First-principles data

crystal & space group & functional & remark & highest zone-center phonon [cm-1] \\
\hline
LiReO2F4 & P-421m & r2SCAN+rVV10 & has imaginary modes; without LO-TO splitting & 1064 \\